Within RPBE-D3//r2SCAN+rVV10, WF6 adsorbed on α-cristobalite SiO2(101) with 4.9 Si-H per nm² (coverage 0.61 per nm², intact) (remark: not checked against measurements) is found to have an adsorption energy (negative if bound) of -0.28 eV. Within rev-vdW-DF2, the aluminum–Cl bond-breaking step Al(N(CH3)2)Cl* → Al(N(CH3)2)* + Cl* on the Al-terminated D023 ZrAl3(110) slab (remark: this method missed its lab check) is found to have an activation barrier from the adsorbed reactant of 0.59 eV. Within r2SCAN+rVV10, a C atom (bonded to H and 2 O, and to O of the surface) of intact adsorbed HCOOH on hydroxylated hexagonal La2O3(0001) surface at a coverage of 10.0 OH nm⁻² (surface coverage 0.83 nm⁻²) (remark: one of several forms of this termination; the surface is metastable, as it has a lower form; at best metastable, as a reacted form is lower; a bond of the surface opens) is found to have a bond length C-H of 1.10 Å, a shortest bond length C-O of 1.29 Å, a longest bond length C-O of 1.45 Å, a bond length C-O (to the surface) of 1.51 Å and a height above the adsorbate-free surface's top heavy atom of 0.9 Å. Ti segregated at the Σ9 (114)[1-10] symmetric tilt grain boundary in bcc W (solute concentration at the boundary of 1 atom/0.85 nm²) was studied in RPBE (remark: only its sign in r2SCAN was checked against measurements), where its Rice-Wang change in the work of separation per solute atom (negative if embrittling) (solute left where the cleavage finds it) equals -0.02 eV. Within RPBE on r2SCAN geometries, Sb_i diffusion in AlNTi2 [P6_3/mmc] (remark: not checked against measurements) is found to have a migration barrier (within the (001) plane) of 1.31 eV, a upper bound on the migration barrier (in all three dimensions) of 8.61 eV, a solution energy at the highest saddle (against bulk Sb) of 3.59 eV, an energy of the true interstitial above the lowest form, where it takes a host atom's site of 1.27 eV and a migration barrier as a true interstitial, never resting on a host atom's site of 10.50 eV. Within r2SCAN+rVV10//rev-vdW-DF2, the reaction Rh(EtCp)(chd)* → Rh(cyclo[C(CHCH3)CHCHCHCH])(chd)* + H* on Rh(211) precovered with 7.3 CO per nm² (1.78 nm² cell, chd: 1,3-cyclohexadiene) (remark: the same calculation in rev-vdW-DF2 missed its lab check on clean surfaces' barriers; the slab's lower magnetic state isn't used) is found to have an activation barrier from the adsorbed reactant of 0.63 eV and an energy of the transition state relative to the gas-phase reactant of -2.60 eV. Rhenium incorporated on the gallium sublattice in β-Ga2O3 [C2/m] (Ga site, CN = 4 (O), d_avg = 1.84 Å, M = 0 μB (q = +4), 1 μB (q = +3), metastable at q = +3) was studied in r²SCAN (remark: this method missed its lab check), where its transition level above valence band (+4/+3) equals 0.26 eV and its transition level below conduction band (+4/+3) equals 2.76 eV. Within PBEsol (partly with r2SCAN force constants) + T-matrix and Boltzmann transport, Ca on In's site in bixbyite In2O3 [Ia-3] (C2-symmetric In site, charge +1, no free-carrier scattering, 1e20 defects/cm³) (remark: the same calculation in r2SCAN missed its lab check on dopants that give free carriers; the defect's scattering is probably a little low) is found to have a reduction of the lattice thermal conductivity at 300 K of 17 % and an added thermal resistivity at 300 K of 16 m K/kW. Within PBEsol on r2SCAN geometries, niobium incorporated on the silicon sublattice in NiSi2 [Fm-3m] (Δμ_i ≤ 0 and vacancy E_f ≥ 0 as the only bounds on the rich limits, no limits from other compounds) (remark: not checked against measurements) is found to have a solution energy (Ni-rich, Nb from bulk Nb) of 0.15 eV and a solution energy (Si-rich, Nb from bulk Nb) of 0.83 eV. a C3≡Si• dangling bond near the Al2O3/4H-SiC(0001) interface (0.8 Å into the 4H-SiC from interface 1, the Si face, (0001), of 4H-SiC against Al2O3, total charge 0, reaction: Si• + HCl → Si-Cl + H) was studied in LC-ωPBE (remark: one path at one site in one model; a doubtful saddle; no saddle lies above both ends; the path dips below its end; not checked against measurements), where its reverse barrier equals 0.87 eV. The etch step CCl4(g) → CCl3 (on 1 Si) + Cl (on 1 Si), where the CCl3 is held only through its Cl, with no bond from its C to the surface (CCl4 breaking its C-Cl bond) on bare (11-20)-oriented 4H-SiC (1.07 nm² surface cell) was studied in r2SCAN+rVV10, where its Bader charge of the reacting Si atom at the transition state equals 2.90 e and its Bader charge of the reacting Cl atom at the transition state equals -0.51 e. An O atom (bonded to 1 H at 0.98 Å, 1 Si at 1.67 Å and 1 Zn at 2.13 Å; bonded to the added H; 0.1 Å into the amorphous InGaZnO4 from the interface) at an O vacancy with added H (charge +3; 0.6 Å into the amorphous InGaZnO4 from the interface) in a stack of a-SiO2 on a-InGaZnO4 (model 2) was studied in HSE06 ΔSCF (remark: atoms' shifts narrowly missed their lab check; one small model of the interface; includes a wider rearrangement of the stack; atoms move off their sites; the passivant doesn't stay bonded at the defect), where its core-level O 1s binding-energy shift (relative to the mean line inside the amorphous InGaZnO4 without the defect) equals 3.65 eV. Within PW6B95-D3(BJ)//ωB97X-D3(BJ), the ligand-exchange pathway from SiHCl3 + BBr3 to SiBrCl3 + BHBr2 in the gas phase (remark: not checked against measurements) is found to have a reaction enthalpy at 298 K of -17.7 kJ/mol. An O atom (bonded to 3 Zn; 3.91 Å from the defect) at an O vacancy holding one H (charge -1; as H on metal; the missing O was bonded to 1 Ga and 2 Zn; nearest metals Ga at 1.5 Å, Zn at 1.5 Å, Zn at 1.9 Å, Zn at 3.1 Å and Zn at 3.2 Å) in amorphous gallium-zinc oxide (1:5 Ga:Zn) was studied in HSE06 on r2SCAN geometries (remark: such values missed their lab check; a learned potential made the glass; it may ionize in a larger cell; metals trap two of the electrons, and in HSE06 such forms are almost never as stable as charge +1), where its quadrupole coupling C_Q of ¹⁷O equals 4.96 MHz. the Ni(111)/wz-Al0.75Y0.25N(0001)/Ni(111) heterostructure under short-circuit conditions (8 ML (cation planes), zigzag-chain ordered alloy, fcc Ni strained in-plane to the film, ideal abrupt interfaces, single domain, interface that P points into) was studied in r2SCAN+rVV10 (remark: not checked against measurements), where its areal density of contacts from the film's Y to the electrode's Ni equals 18.8 per nm², its shortest length of contacts from the film's Y to the electrode's Ni equals 2.56 Å and its mean length of contacts from the film's Y to the electrode's Ni equals 3.24 Å. Within rev-vdW-DF2//r2SCAN+rVV10, the removal of one surface atom as SnBr4(g) on (110) face of hydroxylated rutile SnO2 (terminal OH: 4.7 nm⁻², bridging OH: 4.7 nm⁻²) with 4.7 OH nm⁻² replaced by Br (1.29 nm² surface cell) (remark: not checked against measurements; an upper bound; sensitive to the slab's thickness) is found to have a removal energy (at the easiest site found, with any ligands taken from the surface) of 4.97 eV. interstitial O near the Al2O3/GaN(0001) interface (3.8 Å into a-Al2O3 from interface 1, Ga-face GaN(0001)/a-Al2O3, bonded to 2 Al + 1 O for q = 0, to 3 Al for q = -2) was studied in HSE (remark: one site in one model; this method missed its lab check), where its effective correlation energy U (charge -1) equals -0.47 eV. An In atom (bonded to 6 O; 3.63 Å from the defect) at two interstitial H from a split H2 (charge 0; as one H on metal and a hydroxyl; the metals nearest to either H are Zn at 1.6 Å, Zn at 2.4 Å, Zn at 2.4 Å, Zn at 2.5 Å and In at 2.6 Å) in amorphous indium-zinc oxide (1:2 In:Zn) was studied in r²SCAN (remark: not checked against measurements; a learned potential made the glass; with the core hole its sign may differ), where its initial-state In 1s binding-energy shift (relative to its element's mean in the defect-free film) equals 0.01 eV and its initial-state In 1s binding-energy shift (relative to the same atom without the defect) equals 0.05 eV. Within HSE06 on r2SCAN geometries, an O atom (bonded to 3 In and 1 Zn; 3.05 Å from the defect) at an O vacancy holding one H (charge -1; as H on metal; the missing O was bonded to 3 In; nearest metals In at 1.7 Å, In at 1.9 Å, In at 2.2 Å, In at 3.3 Å and In at 3.7 Å) in amorphous indium-zinc oxide (2:1 In:Zn) (remark: such values missed their lab check; a learned potential made the glass; it may ionize in a larger cell; metals trap two of the electrons, and in HSE06 such forms are almost never as stable as charge +1; the sign means little, as η is near 1) is found to have a quadrupole coupling C_Q of ¹⁷O of 1.07 MHz. Within r²SCAN, the oxygen interstitial in CTa2 [P-3m1] (alternative low-energy configuration, O coordinated to 6 Ta and 2 C, 2.17 Å from the closest Ta site of the defect-free lattice) is found to have a Bader charge of O of -1.39 e and a Bader volume of O of 8.3 Å³. the third saddle point along the reaction path for Sn–O bond rupture by HF in water-solvated Sn(OH)3-OSn(OH)3 (cluster model for SnO2) (6 further explicit waters, etchant at 1 mol/L, a path on which the metal first binds the new group; at this point: Sn-O breaks) was studied in B3LYP-D4/C-PCM (remark: the vibrations don't confirm a saddle), where its Sn-O distance (bond to the leaving group) equals 3.367 Å and its magnitude of the imaginary frequency equals 27 cm-1. Cd on Sr's site in cubic SrTiO3 [Pm-3m] was studied in HSE, where its distance from the Cd atom to its nearest neighbour, O (charge +2) equals 2.26 Å, its displacement of the Cd atom from the lattice site (charge +2) equals 0.35 Å, its distance from the Cd atom to its nearest neighbour, O (charge 0) equals 2.34 Å and its displacement of the Cd atom from the lattice site (charge 0) equals 0.30 Å. Within HSE06-D3(BJ)//r2SCAN+rVV10, the ligand transfer O* + Hacnac → O-H* + acnac* (acnac = 4-iminopent-2-en-2-olate), which hands acnac to a top Hf atom (originally bonded to 6 O) on clean monoclinic HfO2(-111) surface (1.31 nm² surface cell) (remark: not checked against measurements; the barrier may be largely the molecule's release from another site) is found to have an activation barrier (from the adsorbed state) of 0.39 eV, a transition-state energy (relative to the separated reactants) of -1.81 eV and a reverse barrier of 0.49 eV. Within rev-vdW-DF2, an ordered monolayer of the amine C10H6F17N (R-NH2 → RNH2*, R = 1H,1H,2H,2H-perfluorodecyl) on bare Ag(111) (2.78 molecules per nm², 1 per cell) (remark: this kind of calculation missed its lab check; such tilts were far too large) is found to have a tilt of the tails from the surface normal of 50 degrees.